| Formula | Symmetry | Functional | Hole conductivity effective mass (directional harmonic mean) [m_0] |
|---|---|---|---|
| Li4GeS3O | Cmc21 | rSCAN | 0.865 |